First-principles data

| Formula | Space group | Theory | Remark | Mixing enthalpy with respect to Cmmm Ti$_{3}$MoGa$_{2}$ and Cmmm Hf$_{3}$MoGa$_{2}$ [meV/atom] |
|---|---|---|---|---|
| Ga$_{4}$Mo$_{2}$Ti$_{5}$Hf | #12 | vdW-DF2 | doubtful: it includes the strain energy of another functional's geometry | 24.91 |